Simulation summary

We ran r²SCAN on the (111) Mo4ReSi3 surface (I4/mcm) and found that its surface energy per unit area is 2.5 J m⁻².

We ran r²SCAN on the (1-10) Al4Cu12Ge3S20Si surface (P1) and found that its surface energy per unit area is 0.5 J m⁻².

We ran r²SCAN on the (10-14) surface of GaGeSiP (R3m) (remark: may be polar) and found that its surface energy per unit area is 1.2 J m⁻².

We ran r²SCAN on the (10-13) Au3Rb3Zn4 surface (P-3m1) and found that its surface energy per unit area is 0.5 J m⁻².

We ran r²SCAN on the (0001) GeO6Sn3 surface (R3) and found that its surface energy per unit area is 0.0 J m⁻².

When the (01-18) AgCaLaS2Se surface (R3m) is calculated with r²SCAN, the surface energy per unit area is 0.4 J m⁻².

When the (02-21) O3SrTi surface (R-3c) is calculated with r²SCAN, the surface energy per unit area is 1.2 J m⁻².

When the (0001) Nb5PS4 surface (P-6m2) is calculated with r²SCAN, the surface energy per unit area is 1.1 J m⁻².

When the (20-1) Ge4Ni3 surface (C2/m) (without spin polarization) is calculated with r²SCAN, the surface energy per unit area is 1.2 J m⁻².

When the (01-12) Be3NiTa2 surface (R-3m) is calculated with r²SCAN, the surface energy per unit area is 2.8 J m⁻².

When the (011) InKSb4 surface (Pnma) is calculated with r²SCAN, the surface energy per unit area is 0.4 J m⁻².

We ran r²SCAN on the (111) Al3NZr3 surface (Fd-3m) and found that its surface energy per unit area is 1.7 J m⁻².

We ran r²SCAN on the (110) Ag2As2Si surface (I-42d) and found that its surface energy per unit area is 0.5 J m⁻².

We ran r²SCAN on the (11-21) GeLiSc surface (P-62m) and found that its surface energy per unit area is 1.2 J m⁻².

When the (001) AsRuSe surface (P2_1/c) is calculated with r2SCAN+rVV10, the surface energy per unit area is 1.4 J m⁻².

When the (101) surface of Li5GeP3 (Imm2) is calculated with r²SCAN (remark: may be polar), the surface energy per unit area is 0.5 J m⁻².